First-principles data

With GGA-PBE, we obtain for Ni2CN [P4/mmm, tetragonal] a lowest zone-center optical phonon frequency (negative if imaginary) of -378.6 cm^-1.

Calculations on TaWS4 [P-6m2] with LAK (remark: doubtful: it includes the strain energy of another functional's geometry) yield an E_f of -1.01 eV atom⁻¹.

Calculations on ordered Ge0.375Si0.625 [Amm2, orthorhombic] (under biaxial strain of +4.5% in the (001) plane, other dimensions fixed) with CHGNet 0.3.0 (machine-learned potential) (remark: without LO-TO splitting) yield a highest-frequency Γ mode without LO–TO splitting of 315 cm^-1.

Calculations on MnFePtNi [Pmmm, orthorhombic] with DFT-LDA (remark: doubtful) yield a volume per atom of 11.5 Å³ per atom.

With r²SCAN, we obtain for Mg10TlCd [C2, monoclinic] an electronic DOS in a window of about ±0.4 eV centered on the Fermi energy of 0.344 states/eV per atom.

Calculations on NbSSe [P3m1, trigonal] with GFN1-xTB (tight binding) yield an electronic DOS in a window of about ±0.4 eV centered on the Fermi energy of 1.036 states/eV per atom.

Calculations on MnFeCo3Ni3 [P4mm] with r²SCAN yield an electronic DOS in a window of about ±0.2 eV centered on the Fermi energy of 0.637 states/eV per atom, an electron spin polarization in an energy window around EF of -51.38 % and a maximum local spin moment of 3.682 μB.

With r²SCAN, we obtain for 4H-germanium carbide [P6_3mc, hexagonal] (biaxially strained by +2% in the (0001) plane) a hole eff. mass (directional harmonic avg.) of 0.369 mₑ, a strain energy Es of 14.13 meV per atom and an average in-plane normal stress (+ tensile, − compressive) of 9.177 GPa.

With GGA-PBE, we obtain for CdZn2Te3 [P3m1, trigonal] (under uniaxial strain of +2% in the [1-100] direction, other dimensions fixed) a CBM effective mass of 0.06 mₑ.

With HSEsol, we obtain for ordered W0.5Mo0.5O3 [Cmmm, orthorhombic] a calculated minimum direct energy gap of 1.163 eV.

Calculations on ordered In0.125Al0.875N [P4/mmm, tetragonal] with GGA-PBEsol yield an a of 2.941 Å, a cell parameter along the c axis of 16.57 Å, a mass per unit volume of 4.817 g/cm³, an average nearest-neighbor distance ⟨dNN⟩ of 1.996 Å, a shortest In nearest-neighbour distance of 2.080 Å and a maximum first-shell In–neighbour separation r_max of 2.334 Å.

Calculations on La2FeO4 [Fmmm, orthorhombic] with r²SCAN (remark: not the ground state) yield an E_f of -3.01 eV atom⁻¹.